Calculated properties

We ran r2SCAN+rVV10 on Cs$_{2}$Ag$_{2}$ZrSe$_{4}$ in C222, No. 21 and found that its nearest neighbours (Zr–Se) is 2.55 Å, its nearest neighbours (Ag–Se) is 2.67 Å and its nearest neighbours (Cs–Se) is 3.68 Å. When Rb$_{3}$NbPo$_{2}$Se$_{2}$ in Fmm2, No. 42 is calculated with r2SCAN+rVV10, the nearest neighbours (Nb–Se) is 2.38 Å, the nearest neighbours (Nb–Po) is 2.74 Å and the nearest neighbours (Rb–Se) is 3.39 Å. When MgHfPt$_{6}$ in P4/mmm, No. 123 is calculated with r²SCAN, the nearest neighbours (Mg–Pt) is 2.79 Å, the nearest neighbours (Pt–Pt) is 2.79 Å and the nearest neighbours (Hf–Pt) is 2.81 Å. When TiNb3Ga2 in Cmmm is calculated with r²SCAN, the nearest neighbours (Ti–Nb) is 2.75 Å and the nearest neighbours (Nb–Ga) is 2.76 Å. We ran r²SCAN on Sc$_{3}$Au$_{2}$Zn in P4/mmm, No. 123 and found that its nearest neighbours (Sc–Au) is 2.89 Å and its nearest neighbours (Sc–Zn) is 2.90 Å. We ran r²SCAN on Zr$_{12}$PtIn$_{3}$ in P4/mmm, No. 123 and found that its nearest neighbours (Zr–Pt) is 3.05 Å, its nearest neighbours (Zr–Zr) is 3.05 Å and its nearest neighbours (Zr–In) is 3.13 Å. We ran r2SCAN+U on TlSr$_{2}$CoO$_{5}$ in Cmc2$_{1}$, No. 36 and found that its nearest neighbours (Co–O) is 1.78 Å, its nearest neighbours (Tl–O) is 2.29 Å and its nearest neighbours (Sr–O) is 2.50 Å. We ran r2SCAN+rVV10 on C10H20CaN2O8S2 in P-1 and found that its nearest neighbours (N–H) is 1.02 Å, its nearest neighbours (C–H) is 1.09 Å, its nearest neighbours (C–O) is 1.25 Å, its nearest neighbours (O–S) is 1.46 Å and its nearest neighbours (Ca–O) is 2.27 Å. When V6Mn5Co in Immm is calculated with r²SCAN, the nearest neighbours (V–Mn) is 2.52 Å and the nearest neighbours (V–Co) is 2.54 Å. We ran r2SCAN+rVV10 on C$_{10}$H$_{8}$CaO$_{11}$Zn in P2/c, No. 13 and found that its nearest neighbours (H–O) is 0.97 Å, its nearest neighbours (H–C) is 1.08 Å, its nearest neighbours (C–O) is 1.23 Å, its nearest neighbours (C–C) is 1.39 Å, its nearest neighbours (Zn–O) is 1.96 Å and its nearest neighbours (Ca–O) is 2.34 Å. When Ba$_{3}$U$_{2}$PuO$_{9}$ in Cm, No. 8 is calculated with r2SCAN+U, the nearest neighbours (U–O) is 2.08 Å, the nearest neighbours (Pu–O) is 2.28 Å and the nearest neighbours (Ba–O) is 2.70 Å. When La$_{2}$AuGe in P2$_{1}$/m, No. 11 is calculated with r²SCAN, the nearest neighbours (Au–Ge) is 2.97 Å and the nearest neighbours (La–Au) is 3.15 Å. We ran r²SCAN on Rb$_{3}$PuF$_{6}$ in P2$_{1}$/c, No. 14 and found that its nearest neighbours (Pu–F) is 2.27 Å and its nearest neighbours (Rb–F) is 2.73 Å. When Ga2SnF8 in P-3m1 is calculated with r²SCAN, the nearest neighbours (Ga–F) is 1.80 Å and the nearest neighbours (Sn–F) is 2.39 Å. We ran r²SCAN on Mg$_{3}$RhAg$_{2}$ in P4/mmm, No. 123 and found that its nearest neighbours (Mg–Rh) is 2.68 Å and its nearest neighbours (Mg–Ag) is 2.86 Å. When Rb$_{3}$DySc$_{2}$Se$_{6}$ in C2/m, No. 12 is calculated with r2SCAN+rVV10, the nearest neighbours (Sc–Se) is 2.75 Å, the nearest neighbours (Dy–Se) is 2.85 Å and the nearest neighbours (Rb–Se) is 3.33 Å.